Calculated properties

Pb6Te3SeBr4 in P1 was studied in r²SCAN, where its volume equals 37.5 Å³/atom.
Within PBEsol+DMFT, GdCrO3 in Pnma (remark: not the ground state) is found to have a largest lasting moment of a d shell in the paramagnet of 2.882 μB and a largest instantaneous moment of a d shell of 3.031 μB.
Within GGA-PBEsol, Cs2HgF6 in Fm-3m is found to have a density of states within about 0.4 eV of the Fermi level of 0.608 states/eV per atom.
the half-Heusler NaCdAs(110) surface (13.8-Å-thick slab) was studied in HSE, where its computed band gap equals 0.65 eV.
the Zr5Ni2(100) surface in C2/c (7.6-Å-thick slab) was studied in r²SCAN+rVV10, where its density of states within about 0.2 eV of the Fermi level equals 0.812 states/eV per atom.
the NbMoSi(10-10) surface in P-62m (17.9-Å-thick slab) was studied in r²SCAN, where its computed band gap equals 0.00 eV.
Within DFT-LDA, BiInO3 in Pnma is found to have a computed band gap of 2.35 eV.
Within GGA-PBEsol, the Ti3V(110) surface in Cmcm (10.8-Å-thick slab) is found to have a density of states within about 0.2 eV of the Fermi level of 1.442 states/eV per atom.
Within GGA-PBEsol, a film, in (11-20) orientation, of Sc2SiS (film thickness ~7 Å, {110}-oriented with respect to the parent cubic axes) is found to have a lattice constant a of 6.366 Å, a lattice constant b of 6.623 Å, a mean distance to the nearest neighbour of 2.551 Å and a height between the outermost atoms of 5.857 Å.
Within MS0, the SrCaAuAg(110) surface in F-43m (10.5-Å-thick slab) is found to have a work function of 2.49 eV.
Within HSE, F on the O site (F_O) in RbAgO2 in Pmmm (1 in every 16 substituted) is found to have a computed widest gap near the Fermi level of 0.973 eV, a computed gap between filled and empty levels of 0.973 eV, a net spin moment of the cell of 1 μB and a largest spin moment on one atom of 0.228 μB.
Pb substituting for Al in ZnAlSiN3 in P1 (1 in 6) was studied in GGA-PBEsol (remark: doubtful: it relaxed to a cell whose proportions differ from the given one's by over 8%), where its substitution energy equals 6.61 eV.
Within GGA-PBEsol, a film, in (110) orientation, of Mg3RhCu2 (thickness ~9 Å, In replacing the outermost Mg atoms) (remark: doubtful) is found to have a density of states within about 0.2 eV of the Fermi level of 0.371 states/eV per atom.
Within r²SCAN, Hg on the In site (Hg_In) (6-fold site) in brownmillerite Sr2In2O5 in Ima2 (1 in every 8 substituted) is found to have a lattice constant a of 15.97 Å, a lattice constant b of 6.083 Å, a lattice constant c of 5.828 Å, a mean distance from the doped site to its 6 nearest neighbours of 2.287 Å and a change in volume per atom of 0.827 %.
Experimentally, KNbO3 (Amm2) has a = 4.007 Å (perovskite, on the paper's own axes). KNbO3 in Amm2 was studied in HSE, where its lattice constant a equals 3.944 Å, its lattice constant b equals 5.719 Å and its lattice constant c equals 5.753 Å.
A neutral interstitial O atom (O_i) in W3MoSi8 in Cmmm (24-atom supercell, referenced to the pure elements) was studied in r²SCAN, where its defect formation energy equals 1.59 eV.
Within DFT-LDA, the NaAgF2(100) surface in C2/m (10.9-Å-thick slab) is found to have a computed band gap of 1.97 eV.
TiW3 in Fm-3m was studied in PBEsol+DMFT, where its largest lasting moment of a d shell in the paramagnet equals 0.099 μB, its largest instantaneous moment of a d shell equals 1.587 μB and its mass enhancement of the quasiparticles equals 1.046.
Within r²SCAN, the CaZnSi(11-20) surface in P63/mmc (10.4-Å-thick slab) is found to have a computed band gap of 0.35 eV.
A neutral Ga vacancy (site 2 of 2) in In3Ga2AlP6 in Pm (24-atom cell) was studied in HSE (remark: doubtful), where its net spin moment of the cell equals 0.999 μB.
A neutral Se-site vacancy (V_Se) in YInSe3 in R-3 (30 atoms per supercell) was studied in HSE, where its computed widest gap near the Fermi level equals 1.697 eV and its computed gap between filled and empty levels equals 1.697 eV.
the MgPb4S4Se(100) surface in Imm2 (8.1-Å-thick slab) was studied in HSE, where its electron affinity equals 2.86 eV.
Y substituting for Ca in Ca2MgPd3Sb4 in P-4m2 (1 in 8) was studied in r²SCAN, where its substitution energy equals -0.10 eV.
The (110) surface of FeCoPt4Ni4 in P4mm (7.5 Å film) was studied in GGA-PBEsol, where its net moment equals 0.87 μB/atom.